At the HSE level, a beryllium atom occupying a magnesium lattice site (Be_Mg) in Cd₂MgTe₄Zn (#25) (1 in every 4 substituted) (remark: doubtful: it includes the strain energy of another functional's geometry) shows a substitution energy of 1.33 eV.
At the r2SCAN+SOC level, a phosphorus atom occupying a sulfur lattice site (P_S) (4-fold site) in S₃TiV (#11) (1 in every 18 substituted) (remark: doubtful: it includes the strain energy of another functional's geometry) shows a substitution energy of 1.41 eV.
According to PET-OMAD-S (machine-learned potential), a gallium atom occupying a silicon lattice site (Ga_Si) (site 6 of 7) in GeSi (#1) (1 in every 14 substituted) has a substitution energy of 0.13 eV.
At the AM05 level, In substituting for Ge (next to 2 Ge and 2 Si) in GeSi2 (Fmmm) (1 in 12) (remark: doubtful: it includes the strain energy of another functional's geometry) shows a substitution energy of 0.86 eV.
At the PET-OMat-S (machine-learned potential) level, a germanium atom occupying an antimony lattice site (Ge_Sb) in PSbTi₂ (#194) (1 in every 8 substituted) shows a substitution energy of 0.23 eV.
At the PET-OMat-S (machine-learned potential) level, a mercury atom occupying an aluminum lattice site (Hg_Al) in AlCNbW (#164) (1 in every 8 substituted) shows a substitution energy of 1.19 eV.
According to WC, Ni substituting for Pt (4-fold site) in Sr2Pt3AgSn4 (P-4m2) (1 in 12) (remark: doubtful: it includes the strain energy of another functional's geometry) has a substitution energy of 1.12 eV.
According to PET-MAD-S 1.6 (machine-learned potential), Sb substituting for Si (next to 5 Si, 4 V and 1 W) in VW2MoSi8 (P4/mmm) (1 in 32) has a substitution energy of 2.25 eV.
At the optPBE-vdW level, S substituting for Se (site 1 of 8) in a sheet of Hf3Ti2Se8Te2 (1 in 16) (remark: doubtful: it includes the strain energy of another functional's geometry) shows a substitution energy of -0.49 eV.
At the PET-MAD-S 1.6 (machine-learned potential) level, Zr substituting for Hf in Hf3Ti3GeSi2 (P31m) (1 in 9) shows a substitution energy of -0.18 eV.
According to GGA-PBEsol, an indium atom occupying an aluminum lattice site (In_Al) in AlAu₂Pd₂ (#139) (1 in every 5 substituted) has a substitution energy of 1.36 eV.
At the r²SCAN level, a vanadium atom occupying a manganese lattice site in B₂MnRh₅Sc₂ (#127) (1 in every 4 substituted) (remark: not the ground state) shows a substitution energy of 0.11 eV.
According to r²SCAN, a lead atom occupying a gallium lattice site (Pb_Ga) in Cu₇GaSi₂ (#139) (1 in every 5 substituted) has a substitution energy of 0.98 eV.
According to r²SCAN, a selenium atom occupying a titanium lattice site (Se_Ti) in half-Heusler GePtTi (1 in every 8 substituted) has a substitution energy of 3.33 eV.
According to rVV10, As substituting for Se (site 3 of 3) in NbMoSe3Te (P-3m1) (1 in 18) has a substitution energy of 1.25 eV.
According to r²SCAN, a rhodium atom occupying an yttrium lattice site (Rh_Y) in AlB2-type B₂Y (1 in every 8 substituted) has a substitution energy of 1.49 eV.
At the HSE level, a silver atom occupying an iridium lattice site (Ag_Ir) in InIrY₄ (#216) (1 in every 4 substituted) shows a substitution energy of 1.80 eV.
According to r2SCAN+rVV10, a phosphorus atom occupying an oxygen lattice site (P_O) (site 3 of 4) in Ba₄O₁₀Zr₃ (#139) (1 in every 20 substituted) has a substitution energy of 6.06 eV.
According to WC, a nitrogen atom occupying an oxygen lattice site (N_O) (site 1 of 3) in Ga₂O₄Sn (#40) (1 in every 24 substituted) (remark: doubtful: it includes the strain energy of another functional's geometry) has a substitution energy of 3.80 eV.
At the N12 level, Bi substituting for Pb (site 3 of 3) in Pb3Sn2S4Se (C2) (1 in 15) (remark: doubtful: it includes the strain energy of another functional's geometry) shows a substitution energy of 0.66 eV.
According to GGA-PBEsol, a zirconium atom occupying a lanthanum lattice site (Zr_La) in HfLa₂O₅ (#63) (1 in every 8 substituted) has a substitution energy of 1.61 eV.
According to r²SCAN, an indium atom occupying a germanium lattice site (In_Ge) in GeLi₂S₄Zn (#7) (1 in every 4 substituted) has a substitution energy of 1.02 eV.
According to AM05, a germanium atom occupying an arsenic lattice site (Ge_As) (4-fold site) in As₂Mg₄P₂Pb (#123) (1 in every 8 substituted) (remark: doubtful: it includes the strain energy of another functional's geometry) has a substitution energy of 0.05 eV.
According to MACE-MPA-0 (machine-learned potential), Mo substituting for Ni in NiSi (Pmmn) (1 in 16) (remark: doubtful) has a substitution energy of 1.15 eV.